Simulation summary

crystal; symmetry; case; method; result
Cs7CaTe5F23; P-1; -; r2SCANh; net magnetization 0.00 μB/atom
YZrRe3Os; P63mc; -; r2SCAN; "theoretical density 14.48 g/cm3; crystal binding energy relative to isolated atoms 7.10 eV atom⁻¹; density of states at the Fermi level 0.78 per eV per atom"
2H-tantalum disulfide; -; -; r2SCAN+rVV10; "interlayer slip barrier per unit area 1.76 meV/Å²; energy barrier for interlayer sliding at the more resistant gap if two exist 1.76 meV/Å²"
Co9Ge2Si; Immm; (001) surface; r2SCAN; E_surf 1.65 J m-2